BEEF-vdW on rev-vdW-DF2 geometries gives an ordered monolayer of the alcohol C4H10O (R-OH → RO* + ½ H2, R = butyl) on clean ruthenium (0001) surface (grafting density 4.54 molecules/nm², 2 per simulation cell) (remark: not checked against measurements) a reaction energy per molecule (from the uncoated surface and the gas, negative if favourable) of -0.63 eV and a work function of the uncoated surface of 5.23 eV.
r2SCAN+rVV10 on rev-vdW-DF2 geometries predicts that an ordered monolayer of the amine C10H6F17N (R-NH2 → RNH2*, R = 1H,1H,2H,2H-perfluorodecyl) on clean copper (111) surface (grafting density 3.04 molecules/nm², 1 per simulation cell) (remark: not checked against measurements) has a reaction energy per molecule (from the uncoated surface and the gas, negative if favourable) of -1.74 eV and a work function of the uncoated surface of 4.94 eV.
rev-vdW-DF2 gives an ordered monolayer of the carboxylic acid C12H22O2 (R-COOH → RCOO* + H*, R = undec-10-enyl, H* on a surface anion) on pristine α-Al2O3(0001) (grafting density 2.56 molecules/nm², 1 per simulation cell) (remark: not checked against measurements) a reaction energy per molecule (from the uncoated surface and the gas, negative if favourable) of -2.95 eV and a reaction energy per area (from the uncoated surface and the gas, negative if favourable) of -7.5 eV/nm².
BEEF-vdW on rev-vdW-DF2 geometries predicts that an ordered monolayer of the carboxylic acid C13H26O2 (R-COOH → RCOO* + ½ H2, R = dodecyl) on clean tungsten (110) surface (grafting density 4.04 molecules/nm², 2 per simulation cell) (remark: not checked against measurements) has a reaction energy per molecule (from the uncoated surface and the gas, negative if favourable) of -2.69 eV and a work function of the uncoated surface of 5.07 eV.